DFT results

HSEsol+SOC predicts that In2Se(0001) surface (P6_3/mmc) (5.6 Å thick film) (remark: doubtful: it includes the strain energy of another functional's geometry) has a surface energy of 0.25 J/m².